Simulation summary

At the vdW-DF3-opt1 level, Ta6WMo5 intermetallic [Immm, no. 71] shows a calculated band gap of 0.0 eV. According to GFN1-xTB (tight binding), ordered Ge0.125Si0.875 [R-3m, no. 166] has a calculated band gap of 0.5 eV. According to B3PW91, CdZn4Se3Te2 [Cm, no. 8] has a calculated band gap of 1.9 eV. At the DFT (PBEsol) level, Hf6CoGa2 intermetallic [P-62m, no. 189] shows a calculated band gap of 0.0 eV. According to HSE06+D3(BJ), In2SSe2 [R3m, no. 160] has a calculated band gap of 0.9 eV. According to AM05, MgMnSe2 (magnesium manganese selenide) [P-4m2, no. 115] (-1% biaxial strain in the (001) plane) has a calculated band gap of 0.9 eV. According to TASK, Cd3Hg2ZnTe6 [P3m1] (+1.6% biaxial strain in the (0001) plane) has a calculated band gap of 0.8 eV. According to DFT-LDA, FePd2Ni intermetallic [P2/m, no. 10] (at 12 GPa) has a calculated band gap of 0.0 eV. At the PBE0 level, MnGeF4 [C2/c] shows a calculated band gap of 5.1 eV. According to evGW@r2SCAN, GeH4 [C2/c, no. 15] (at 2 GPa) has a calculated band gap of 8.5 eV. At the WC level, Zr3Se [Cmcm] (+4.5% uniaxial strain along [010]) shows a calculated band gap of 0.0 eV. According to HSE06 hybrid DFT, NaMgBiI6 (sodium magnesium bismuth iodide) [P312, no. 149] has a calculated band gap of 3.5 eV. According to HSE06 hybrid DFT, CdSb4Te7 [P-3m1, no. 164] has a calculated band gap of 0.5 eV. At the vdW-DF2 level, SrAl2S4 (strontium aluminum sulfide) [I422, no. 97] shows a calculated band gap of 3.5 eV. At the HSE06 hybrid DFT level, SrSnSe2 (strontium tin selenide) [P4/mmm, no. 123] shows a calculated band gap of 0.4 eV. At the DFT (PBEsol) level, VScO3 (vanadium scandium oxide) [P6_3/mmc, no. 194] shows a calculated band gap of 0.0 eV.